Calculated properties

compound; symmetry; theory; result; measured
Ru2CuAl3; No. 65; DFT (r2SCAN); "ρ 7.32 g/cm^3; formation energy ΔEcp relative to the most competing phases -8 meV atom⁻¹; cohesive energy 5.21 eV per atom; electronic density of states at the Fermi level N(EF) 0.32 per eV per atom"; -
K3Nb3O6(BO3)2; No. 157; DFT (r2SCAN); "ρ 3.82 g/cm^3; formation energy ΔEcp relative to the most competing phases -10 meV atom⁻¹; cohesive energy 6.16 eV per atom"; -
L21 ScCu2Al; -; DFT (r2SCAN); "ρ 5.66 g/cm^3; formation energy ΔEcp relative to the most competing phases -17 meV atom⁻¹; cohesive energy 4.28 eV per atom; electronic density of states at the Fermi level N(EF) 0.36 per eV per atom"; -
hemusite (Cu6SnMoS8); -; DFT (r2SCAN); "ρ 4.50 g/cm^3; formation energy ΔEcp relative to the most competing phases -17 meV atom⁻¹; cohesive energy 3.99 eV per atom"; Cu6SnMoS8 (hemusite): density 4.47 g/cm³
YZr2N3; No. 139; DFT-PBEsol; "ρ 6.93 g/cm^3; formation energy ΔEcp relative to the most competing phases 42 meV atom⁻¹; electronic density of states at the Fermi level N(EF) 0.26 per eV per atom"; -
YAg; Pm-3m; DFT (r2SCAN); "ρ 6.86 g/cm^3; formation energy ΔEcp relative to the most competing phases -43 meV atom⁻¹; cohesive energy 3.82 eV per atom; electronic density of states at the Fermi level N(EF) 0.56 per eV per atom"; -
Sc2W2C3; No. 12; DFT (r2SCAN); "ρ 9.05 g/cm^3; formation energy ΔEcp relative to the most competing phases -29 meV atom⁻¹; cohesive energy 7.20 eV per atom; electronic density of states at the Fermi level N(EF) 0.27 per eV per atom"; -
Ba3ZnO4; R-3c; r2SCAN+rVV10; "ρ 6.12 g/cm^3; formation energy ΔEcp relative to the most competing phases 29 meV atom⁻¹; cohesive energy 5.04 eV per atom"; -
Na4Cu3FeO8; No. 10; r2SCAN+U; "ρ 4.44 g/cm^3; formation energy ΔEcp relative to the most competing phases 30 meV atom⁻¹; electronic density of states at the Fermi level N(EF) 0.20 per eV per atom"; -
BaBiO(BO3); Pnma; r2SCAN+rVV10; "ρ 6.63 g/cm^3; formation energy ΔEcp relative to the most competing phases -14 meV atom⁻¹; cohesive energy 5.66 eV per atom"; -
Ba2ZnTeO6; C2/m; DFT (r2SCAN); "ρ 6.63 g/cm^3; formation energy ΔEcp relative to the most competing phases -41 meV atom⁻¹; cohesive energy 4.69 eV per atom"; -
Zr2Si; I4/mcm; optB86b-vdW; "ρ 6.08 g/cm^3; formation energy ΔEcp relative to the most competing phases -36 meV atom⁻¹; electronic density of states at the Fermi level N(EF) 0.51 per eV per atom"; density 5.99 g/cm³